First-principles data

LiCl (space group P63mc) by r²SCAN => density 1.72 g/cm³, energy above competing phases -2016 meV/atom, cohesive energy 3.51 eV/atom; vs experiment: LiCl (Fm-3m): density = 2.1 g/cm³ (298 K), cohesive energy = 165.2 kcal/mol, or 3.582 eV per atom